First-principles data

Compound  Space group  System  Theory  Remark  Result
Ag2ZnSnS4  I-4  -  DFT-r2SCAN  -  position of the strongest infrared absorption band 272 cm-1; infrared intensity IIR of the strongest IR-active phonon 607 km/mol; sum of infrared (IR) band intensities 1943 km/mol; highest infrared-active longitudinal optical mode frequency 362 cm-1
Hf3SnO8  P2, no. 3  -  DFT-r2SCAN  without LO-TO splitting  highest-frequency Γ mode without LO–TO splitting 774 cm-1
half-Heusler NbFeSb  -  hole transport  r2SCAN + spin-orbit coupling  The undoped crystal's own electrons and holes change the coefficient by 10 μV/K or more up to 10¹⁸ per cm³ at 600 K and up to 10¹⁹ at 900 K, and the second set's often at heavier doping and lower temperature too. Those values, of which some even have their sign reversed, hang on the gap, and on giving electrons and holes the same relaxation time. HSE06 gives these bands a gap of 1.25 eV  thermopower S with 1e+18 carriers/cm³ at 300 K 676 μV/K; thermopower S with 1e+19 carriers/cm³ at 300 K 478 μV/K; thermopower S with 1e+20 carriers/cm³ at 300 K 283 μV/K; thermopower S with 1e+21 carriers/cm³ at 300 K 112 μV/K
paraelectric SbSI  Pnma, no. 62  CB electrons  HSE06 + spin-orbit coupling  -  maximum S²σ/τ at 300 K 12 ×10¹⁰ W/(m K² s); maximum S²σ/τ at 600 K 23 ×10¹⁰ W/(m K² s); maximum S²σ/τ at 900 K 32 ×10¹⁰ W/(m K² s)
Zn2InPN4  Pmn21, no. 31  at 300 kelvin  DFT-r2SCAN  -  cubic anharmonic force as a percentage of the harmonic force at classical thermal displacements 14; 4ph percentage of the scattering rate of heat-carrying modes 4; 100 × κC/(κP + κC) 1
La2MgO4  I4/mmm  -  DFT-HSE06  -  optical permittivity ε_opt 4.25; refr. index 2.06; Δn 0.101; below-gap reflectance 0.120; electronic polarizability 11.8 Å³ per formula unit
CsCrV2O7  P2/c  -  r2SCAN+U  -  average vibrational frequency of the cesium atoms 71 cm-1; average vibrational frequency of the chromium atoms 308 cm-1; average vibrational frequency of the vanadium atoms 362 cm-1; average vibrational frequency of the oxygen atoms 458 cm-1
Th2N2S  P-3m1  -  DFT-r2SCAN  -  dNN(Th–N) 2.38 Å; dNN(Th–S) 3.07 Å
Cs3As2Cl9  P-3m1, no. 164  at 300 kelvin  r2SCAN+rVV10  -  cubic anharmonic force as a percentage of the harmonic force at classical thermal displacements 24; 4ph percentage of the scattering rate of heat-carrying modes 12; 100 × κC/(κP + κC) 32
Ba4HfAs4  P42/nmc  at 600 K  r2SCAN+rVV10  -  frequency below which phonons contribute 50% of κL in 100 nm grains 30 cm-1; frequency below which phonons contribute 90% of κL in 100 nm grains 77 cm-1
Cs3B6H12S4Br  P63mc  -  DFT-r2SCAN  -  u_rms,∥c(S, 298 K) 0.144 Å; u_rms,⊥c(S, 298 K) 0.148 Å; u_rms,∥c(Br, 298 K) 0.161 Å; u_rms,⊥c(Br, 298 K) 0.174 Å
Ag3Sc(AsO4)2  C2/m, no. 12  -  r2SCAN + spin-orbit coupling  The undoped crystal's own electrons and holes change the coefficient by 10 μV/K or more up to 10¹⁸ per cm³ at 900 K, and the second set's often at heavier doping and lower temperature too. Those values hang on the gap, and on giving electrons and holes the same relaxation time. r2SCAN usually makes a gap too narrow. HSE06 gives these bands a gap of 2.61 eV; The holes are so heavy that they may hop rather than move in bands, which the calculation assumes  intrinsic conductivity per unit relaxation time (σ/τ) at T = 900 K 0.0027 ×10¹⁸ per Ω m s